Computed values

Crystal; Space group; Case; experiment; Theory; Remark; Result
Ga8ON7; P3m1; -; -; DFT (r2SCAN); -; mean atomic volume 11.7 Å^3/atom
Tm2ZrO5; Cmcm; -; -; r2SCAN0; -; mean atomic volume 14.8 Å^3/atom
cubic PtGeTe; P213; carriers: holes; -; PBEsol, with the gap widened to HSE06's; -; "electronic dielectric constant with a scissor shift to the HSE06 band gap 27.5; ε_static (Eg widened to the HSE06 value) 35.3"
tetragonal Zr6N5; P4/mmm; -; -; DFT (r2SCAN); -; "mass density 7.08 g/cm3; formation energy with respect to competing phases 40 meV atom⁻¹; atomisation energy per atom 7.04 eV atom⁻¹; N(EF) 0.55 per eV per atom"
monoclinic Ti2V2O9; C2/c; -; -; r2SCAN+U; -; K0 159 GPa
tetragonal BeWO4; I41/amd; -; -; DFT (r2SCAN); -; "mass density 7.91 g/cm3; formation energy with respect to competing phases 97 meV atom⁻¹; atomisation energy per atom 6.29 eV atom⁻¹"
rhombohedral TiAs2Se2; R-3m; -; -; rev-vdW-DF2; -; "mass density 5.36 g/cm3; formation energy with respect to competing phases -5 meV atom⁻¹; N(EF) 0.31 per eV per atom"
triclinic K3Pb5ThF17; P1; element: F; -; r2SCAN, harmonic; -; "minimum optical phonon frequency at q = 0 (r2SCAN, imaginary given as negative) 21 1/cm; highest Γ-point phonon frequency without LO-TO splitting (r2SCAN) 457 1/cm; lowest r2SCAN phonon frequency at zone-boundary points q = G/2 (negative if imaginary) 16 1/cm; largest-magnitude imaginary frequency in the r2SCAN phonon spectrum (shown as negative, 0 if none) 0 1/cm; maximum phonon frequency (r2SCAN) 462 1/cm; average phonon frequency ⟨ω⟩ calculated with r2SCAN 178 1/cm"
rock-salt TiN; Fm-3m; -; resistivity = 22 μΩ cm (NaCl type); phonons alone in r2SCAN, at 300 K; -; "electron λ_mfp (300 K, r2SCAN, any SOC correction applied) 3.8 nm; intrinsic (phonon-limited) resistivity ρ at 300 K 16.48 μΩ-cm"
hexagonal RbScO2; P63/mmc; temperature: 300; -; hybrid DFT (HSE06); -; "highest principal lattice thermal conductivity at 300 K from the Peierls–Boltzmann equation with the HSE06 hybrid functional 9.42 W m⁻¹ K⁻¹; average isotopically pure lattice thermal conductivity at 300 K (BTE, HSE06) 8.57 W m⁻¹ K⁻¹; proportion of heat-carrying phonon scattering due to 4-phonon interactions at 300 K (Peierls-Boltzmann equation, HSE06 hybrid functional) 9.0 %; phonon mean free path at which the normalized cumulative κL reaches 0.5 (BTE with HSE06, T = 300 K) 16.1 nm; lattice contribution to the a-axis thermal conductivity at 300 K (HSE06 + BTE) 9.42 W m⁻¹ K⁻¹; lattice thermal conductivity κb at 300 K from HSE06 BTE calculations 9.42 W m⁻¹ K⁻¹"
tetragonal VZn2Al; P4/mmm; -; -; DFT (r2SCAN); -; "mass density 6.24 g/cm3; formation energy with respect to competing phases -16 meV atom⁻¹; atomisation energy per atom 3.00 eV atom⁻¹; N(EF) 0.26 per eV per atom"
monoclinic Tl3TmF6; P21/c; -; -; r2SCAN+rVV10; -; ΔHf -2.93 eV atom⁻¹
SrLa2O4; Fd-3m; -; -; hybrid DFT (HSE06); -; "calculated minimum direct band gap 5.16 eV; bandgap calculated with spin–orbit coupling (SOC) 5.13 eV; mass density 5.23 g/cm3; formation energy with respect to competing phases 61 meV atom⁻¹"
B3 MgTe; -; -; MgTe (phase not stated): formation enthalpy = -50 kcal/mol, or -1.08 eV/atom (298 K); hybrid DFT (HSE06); -; ΔHf -1.04 eV atom⁻¹
orthorhombic AlSiCN; Pmc21; -; -; hybrid DFT (HSE06); -; calculated band-gap energy 3.55 eV
monoclinic LiAg2SbSeS3; Pc; -; -; DFT (r2SCAN); -; mean atomic volume 24.2 Å^3/atom
orthorhombic In5Ge5Si5AsP4; Pmn21; -; -; r2SCAN+rVV10; -; mean atomic volume 23.3 Å^3/atom
rhombohedral ScZrN2; R-3m; spin-orbit: if heavy; -; phonons alone in r2SCAN, at 300 K; -; "ρph(300 K) from r2SCAN with any SOC correction 13.47 μΩ-cm; electron λ_mfp (300 K, r2SCAN, any SOC correction applied) 8.0 nm"
rhombohedral WSeS; R3m; -; -; HSE06+D3; -; mean atomic volume 17.8 Å^3/atom
DyNbB4; P6/mmm; -; -; DFT (PBEsol); -; mean atomic volume 10.2 Å^3/atom
orthorhombic Ge2ON2; Cmc21; (100) surface; -; DFT (r2SCAN); perhaps lowered by a distortion; γ_surf 1.62 J/m²
orthorhombic HgZnAsI; Pna21; -; -; r2SCAN+rVV10; -; mean atomic volume 30.3 Å^3/atom
Ga3Ge3RuSi2AsO8; R3; -; -; DFT (r2SCAN); -; calculated band-gap energy 1.49 eV
Be2Si9S20; P-42m; -; -; hybrid DFT (HSE06); -; magnetic moment per atom 0.00 μ_B/atom
trigonal CsNi2CoO6; P-31m; -; -; r2SCAN+U+rVV10; -; K0 77 GPa
monoclinic KHf2Zr4As3Te6; Cm; -; -; DFT (r2SCAN); -; "mass density 5.98 g/cm3; formation energy with respect to competing phases -19 meV atom⁻¹; atomisation energy per atom 4.87 eV atom⁻¹; N(EF) 0.36 per eV per atom"
trigonal SrCdO2; P3m1; -; -; DFT (r2SCAN); -; mean atomic volume 16.9 Å^3/atom
Hf3C2N; Immm; -; -; DFT (r2SCAN); -; "mass density 13.02 g/cm3; formation energy with respect to competing phases -8 meV atom⁻¹; atomisation energy per atom 8.00 eV atom⁻¹; N(EF) 0.17 per eV per atom"
orthorhombic Ta2Mo4C3N3; Amm2; -; -; Ziman's formula (on r2SCAN's electron-phonon coupling, with PBEsol's spin-orbit correction); -; phonon-limited TCR at 300 K (r2SCAN, including any SOC correction) 0.473 % per K
DyBO3; C2/c; -; -; DFT (r2SCAN); -; "G 106 GPa; elastic modulus 266 GPa"
LaNb11WO29; Cm; -; -; DFT (r2SCAN); the magnetic order is undecided; "site magnetic moment (max.) 0.20 Bohr magnetons; μ0M 0.01 T; magnitude of the spin polarization at the Fermi level 12 %; ferromagnetic stabilization energy relative to the lowest competing magnetic order -3 meV per magnetic atom"
rhombohedral CaNi2TeO6; R-3; temperature: 300; -; Boltzmann equation in PET-OMat, on a structure that the potential relaxed and DFT didn't; -; "average phonon thermal conductivity at 300 K from Boltzmann transport with an ML potential 10.07 W m⁻¹ K⁻¹; largest principal value of the lattice thermal conductivity tensor at 300 K (machine learning interatomic potential, phonon BTE) 12.89 W m⁻¹ K⁻¹; Boltzmann-transport lattice thermal conductivity κl along the poorest-conducting direction at 300 K from a machine-learned force field 4.43 W m⁻¹ K⁻¹; lattice thermal conductivity anisotropy ratio κ_max/κ_min at 300 K (BTE, machine-learned potential) 2.91; orientation-averaged phonon thermal conductivity at 300 K excluding phonon-isotope scattering (BTE with MLIP force constants) 10.22 W m⁻¹ K⁻¹; mean relative phonon linewidth at 300 K (BTE, machine-learning potential) 1.43 %"